Calculated properties

Calculations on Ir2Pt (I4/mmm) with r²SCAN yield a density of states within about 0.2 eV of the Fermi level of 1.176 states/eV per atom and a mean Fermi velocity of 4.964 10⁵ m/s.

With BLYP, we obtain for a neutral native As interstitial in As1 Hf4 P1 Sb2 (P-3m1, No. 164) (calculated in a cell of 32 atoms) a density of states within about 0.4 eV of the Fermi level of 0.353 states/eV per atom.

Calculations on the Au1 Zn5 (10-10) surface (P-62m, No. 189) (12.4 Å thick film) with r2SCAN+SOC (remark: doubtful: it includes the strain energy of another functional's geometry) yield a surface energy of 1.00 J/m².

With GGA-PBEsol, we obtain for the Mo13 V2 (010) surface (P-1, No. 2) (12.7 Å thick film) a work function of 4.16 eV.

Calculations on Cd on the Ga site in As4 Ga2 Mg1 Sn1 (I-42m, No. 121) (on 1 of 10 sublattice sites) with SCAN (remark: doubtful: it includes the strain energy of another functional's geometry) yield a substitution energy of 0.93 eV.

With r2SCAN+D4, we obtain for N substituting for O in Lu2O3 (R-3c) (1 in 18) a substitution energy of 5.53 eV.

Calculations on Ru substituting for As (6-fold site) in As2Se3 (C2/m) (1 in 12) with TM (remark: doubtful: the moment doesn't fit the electron count, so bands are partly filled on this k-mesh) yield a theoretical widest gap near the Fermi level of 0.308 eV and a theoretical gap between filled and empty levels of 0.000 eV. Measurements on undoped As2Se3 (phase not stated) find an optical gap of 1.78 eV (single crystal, 298 K, photon energy where absorption coefficient is 100 cm-1).

Calculations on a neutral vacant Se site (site 5 of 8) in Cd3 Pb4 Se8 Sn1 (Pm, No. 6) (calculated in a cell of 32 atoms) with DFT-LDA yield a theoretical gap between filled and empty levels of 0.175 eV.

Calculations on the Au2 Cu1 Te4 (110) surface (C2/m, No. 12) (7.9 Å thick film) with HSE (remark: doubtful: it includes the strain energy of another functional's geometry) yield a surface energy of 0.08 J/m².

Calculations on Al1 C8 Co2 Fe1 Mn4 (C2, No. 5) with r²SCAN yield a density of states within about 0.4 eV of the Fermi level of 0.447 states/eV per atom and a spin polarisation near the Fermi level of -4.86 %.

With HSEsol, we obtain for the Ca1 N1 Ni1 P1 (100) surface (P4/nmm, No. 129) (9.0 Å thick film) a theoretical band gap of 0.00 eV.

With DFT-LDA, we obtain for In3GaSe3S (Pmc21) (remark: doubtful: it includes the strain energy of another functional's geometry) an energy of formation of -0.50 eV per atom.

With GGA-PBEsol, we obtain for Mg3 Rh2 Ru1 Sn3 (P-62m, No. 189) (remark: doubtful) a density of states within about 0.2 eV of the Fermi level of 0.430 states/eV per atom.

Calculations on a neutral vacant Zn site in Ca1 Si1 Zn1 (P6_3/mmc, No. 194) (calculated in a cell of 24 atoms) with GGA-PBEsol yield a density of states within about 0.4 eV of the Fermi level of 0.295 states/eV per atom.

Calculations on C substituting for N in Ti2ZnN (P63/mmc) (1 in 8) with GGA-PBEsol yield a substitution energy of 2.05 eV.

With HSE, we obtain for In on the Cd site (site 2 of 2) in Al1 Bi1 Cd2 O6 (R3, No. 146) (on 1 of 8 sublattice sites) a theoretical gap between filled and empty levels of 0.000 eV.

Calculations on Sb on the Te site (site 2 of 2) in Pt2 S1 Se2 Te1 (Pm, No. 6) (on 1 of 4 sublattice sites) with PET-OMAD-S (machine-learned potential) (remark: doubtful: it includes the strain energy of another functional's geometry) yield a substitution energy of -0.11 eV.

Calculations on the (100) surface of BaH2TeO2F4 (Pmn21) (12.3 Å film) with HSE yield a distance between the film's outermost nuclei of 11.96 Å and a shortest distance between two atoms of 0.961 Å.

Calculations on B substituting for C (site 4 of 6) in Zr2Ta2AlC3 (P3m1) (1 in 24) with r²SCAN yield a density of states within about 0.4 eV of the Fermi level of 0.292 states/eV per atom.

With HSE, we obtain for N7 Nb1 Ti5 Zr1 (Cm, No. 8) a density of states within about 0.4 eV of the Fermi level of 0.327 states/eV per atom.

Calculations on Sn on the In site in Au2 In1 Mg3 (Pmc2_1, No. 26) (on 1 of 4 sublattice sites) with r2SCAN+SOC (remark: doubtful: it includes the strain energy of another functional's geometry) yield a substitution energy of 0.30 eV.

With GGA-PBEsol, we obtain for Hf on the Zr site (next to 8 In, 1 Mg and 3 Zr) in In6 Mg1 Zr5 (P-1, No. 2) (on 1 of 10 sublattice sites) a density of states within about 0.4 eV of the Fermi level of 0.602 states/eV per atom.

Calculations on a neutral Nb vacancy (site 1 of 3) in Nb7Ru (I4/mmm) (32-atom cell) with r2SCAN+D3(BJ)+SOC yield a density of states within about 0.4 eV of the Fermi level of 0.899 states/eV per atom.

Calculations on Au on the Zn site (site 2 of 5) in Mg1 Te6 Zn5 (P3m1, No. 156) (on 1 of 15 sublattice sites) with GGA-PBEsol yield a substitution energy of 1.34 eV.

Calculations on Se on the I site in Br1 I2 Li3 (Imm2, No. 44) (on 1 of 18 sublattice sites) with HSE yield a theoretical widest gap near the Fermi level of 3.376 eV, a theoretical gap between filled and empty levels of 1.736 eV, a net spin moment of the cell of 1 μB and a largest spin moment on one atom of 0.578 μB.

With PBE0, we obtain for Re on the W site in Ba3 O9 W2 (R-3c, No. 167) (on 1 of 4 sublattice sites) (remark: doubtful: differences from other cells or methods may come from unequal k-meshes, smearings or other settings) a largest spin moment on one atom of 0.441 μB.

With mBEEF, we obtain for Ge2 K2 O7 Sr2 (P-3, No. 147) a mean electron mass of 0.50 electron masses.

With HSE, we obtain for Sr on the Zr site in Co7 Ge6 Zr4 (Im-3m, No. 229) (on 1 of 8 sublattice sites) a substitution energy of 2.28 eV.

With PET-OMat-S (machine-learned potential), we obtain for Al2 Co3 Cu1 (P3m1, No. 156) a volume of 12.1 Å³ per atom.

With HISS, we obtain for Pt1 Se4 Sn1 (P-3m1, No. 164) a theoretical gap between filled and empty levels of 0.158 eV.

Calculations on a neutral O vacancy (site 2 of 2) in ScInO3 (R3) (40-atom cell, from the pure elements) with rMS-RPBEl (remark: doubtful: it includes the strain energy of another functional's geometry) yield a defect formation energy of 3.54 eV.

With SevenNet-0 (machine-learned potential), we obtain for Cu4 Hg1 Se6 Sn2 Te2 Zn1 (Cm, No. 8) a bulk modulus of 48 GPa.